Calculated properties

Formula & Case & Method & Remark & log10 of the net rate per site in s⁻¹ at 150 °C, ignoring competing reactions & log10 of the net rate per site in s⁻¹ at 250 °C, ignoring competing reactions & log10 of the net rate per site in s⁻¹ at 350 °C, ignoring competing reactions \\
\hline
disordered RuO2 layer on Ru(0001), with 3.8 OH per nm² (a model of ruthenium's native oxide) & reaction Ru(tmm)(CO)3 → Ru(tmm)(CO)2* + CO (Ru(tmm)(CO)3 = tricarbonyl(trimethylenemethane)ruthenium) at a full inhibitor layer of bis(dimethylamino)dimethylsilane (bound by SiMe2(NMe2)2 + H* → SiC4H12N* + C2H7N; 1.9 per nm²), less one molecule per cell,, 1.57 nm² cell, gas at 10 Pa & transition-state theory on rev-vdW-DF2//r2SCAN+rVV10 & not checked against measurements; an unconfirmed saddle; its electronic state is in doubt; one patch of a glass that a learned potential made; with estimated vibrations & -12.0 & -9.9 & -8.5 \\
a-SiO2 with a surface OH coverage of 4.1 per nm² & reaction O-[C6H15Si]* + HfCl4 → O-HfCl3* + [C6H15Si]Cl at a full inhibitor layer of butyl(dimethylamino)dimethylsilane (bound by SiMe2(nBu)(NMe2) + H* → SiC6H15* + C2H7N; 2.1 per nm²), less one molecule per cell,, 1.45 nm² cell, gas at 10 Pa & transition-state theory on rev-vdW-DF2//r2SCAN+rVV10 & not checked against measurements; one patch of a glass that a learned potential made; the slab has a lower form; with estimated vibrations & -9.8 & -8.1 & -6.9 \\
bare Mo(110) & reaction Mo(CO)6 → Mo(CO)5* + CO* at a full inhibitor layer of hexanethiol (bound by HexSH → C6H13* + S* + ½ H2; 2.6 per nm²), 1.54 nm² cell, gas at 10 Pa & transition-state theory on rev-vdW-DF2//r2SCAN+rVV10 & not checked against measurements; from a constrained structure, not a true saddle; other bonds change too; the inhibitors move aside, over an unknown barrier; the product can fall back, so it assumes a further step that takes 1 s; the top may be a constrained point on the way into the layer; with estimated vibrations & -4.8 & -4.5 & -5.8 \\
bare W(110) & reaction [C2H3O2]* + MoCp2H2 → H* + [C2H3O2]MoH(C5H5)2* (MoCp2H2 = bis(cyclopentadienyl)dihydridomolybdenum) at a full inhibitor layer of acetic acid (bound by AcOH → C2H3O2* + ½ H2; 7.4 per nm²), less one molecule per cell,, 1.48 nm² cell, gas at 10 Pa & transition-state theory on rev-vdW-DF2//r2SCAN+rVV10 & not checked against measurements; from a constrained structure, not a true saddle; the final products' energy is unknown; with estimated vibrations & -89.7 & -72.7 & -61.2 \\